Calculated properties

[DFT-PBEsol] RbBa2TaO5 (Immm, orthorhombic): lowest optical phonon at the zone centre (negative if imaginary) = 52.84 cm⁻¹, mean electronic relative permittivity = 4.229, long-wavelength refractive index (mean over directions) = 2.057
[DFT-HSE06] Ta3Nb2N5 (P-6m2), neutral N vacancy (next to 3 Nb and 3 Ta), 40-atom cell: density of states within about 0.4 eV of the Fermi level = 0.134 states/eV per atom
[DFT-r2SCAN] Ta3W4Mo (P4/mmm, tetragonal): density of states within about 0.4 eV of the Fermi level = 0.532 states/eV per atom
[DFT-HSE06] SnSbTe3 (P21/m, monoclinic): theoretical band gap = 0.00 eV
[DFT-r2SCAN] Sc5In3N8 (Cmmm, orthorhombic): lattice constant a = 6.437 Å, lattice constant b = 9.164 Å, lattice constant c = 6.442 Å
[DFT-r2SCAN] Rh2Co4Pt(11-20) surface (R3m, rhombohedral), t_film = 5.2 Å: density of states within about 0.2 eV of the Fermi level = 0.761 states/eV per atom, spin polarisation near the Fermi level = -59.04 %, largest spin moment on one atom = 2.166 μB
[DFT-PBEsol] CsNa5Bi2 (P3m1, trigonal), neutral sodium-on-bismuth antisite defect (NaBi) (11-fold site), 32-atom supercell, elemental reference states (remark: doubtful): formation energy = 2.00 eV
[DFT-r2SCAN] Pd2Au5Zn (Pbam, orthorhombic), neutral zinc vacancy (VZn), 32-atom supercell: density of states within about 0.4 eV of the Fermi level = 0.285 states/eV per atom
[r2SCAN+rVV10] NiSiO3(001) surface (C2/c, monoclinic), t_film = 4.9 Å: magnetic moment = 0.40 μB/atom
[DFT-PBEsol] CsKMg2As2 (P4mm, tetragonal): volume = 28.7 Å³/atom
[WC] MgHg3SeTe3(11-20) surface (R3m, rhombohedral), t_film = 9.1 Å: electron affinity = 4.12 eV
[HSE06+D3(BJ)] Ga2Ge2TeS (P2/m) (remark: doubtful: the cells may differ in a second way, such as a distortion that only some of them made, so their differences needn't come from the stated change): theoretical band gap = 0.85 eV